Calculated properties

a-InGaZnO$_4$ obtained at a quenching rate of 3 K ps⁻¹, Zn atom (bonded to 3 O; to 4 O without the defect; 1.64 Å from the defect) at an O vacancy (charge 0; the missing O was bonded to 2 In and 1 Zn; nearest metals Zn at 1.6 Å, In at 1.9 Å, In at 1.9 Å, Ga at 3.3 Å and Zn at 3.6 Å) by r²SCAN (remark: not checked against measurements; a learned potential made the glass; with the core hole its sign may differ) -> initial-state Zn 1s binding-energy shift (relative to its element's mean in the defect-free film) 1.00 eV, initial-state Zn 1s binding-energy shift (relative to the same atom without the defect) 0.93 eV